PBEsol predicts that La2SSe2 (C2/m) has a calculated smallest direct gap of 1.805 eV.
mBEEF predicts that Sc4RhPt2Pd (R-3m) has a density of states within about 0.2 eV of the Fermi level of 0.526 states/eV per atom.